rev-vdW-DF2 predicts that CH3C(CH3)OH adsorbed on Ru(0001) has a minimum bond length from adsorbed-species carbon to surface ruthenium of 2.17 angstrom, a minimum bond length from adsorbed-species oxygen to surface ruthenium of 2.21 angstrom, a C–C bond distance in the adsorbate of 1.52 angstrom and a d_C–O of the adsorbed species of 1.50 angstrom.